Simulation summary

- aqueous species Bi(C2H8N2)2(H2O)4³⁺, distorted dodecahedral, singlet, ligand bound by 4 amine N; ligand, in any protonation state: ethylenediamine: ωB97M-V/SMD//B3LYP-D4 with no outer waters lowest Wiberg bond order from Bi to the ligand's amine N 0.35, highest Wiberg bond order from Bi to the ligand's amine N 0.46, lowest Wiberg bond order from Bi to water 0.11, highest Wiberg bond order from Bi to water 0.12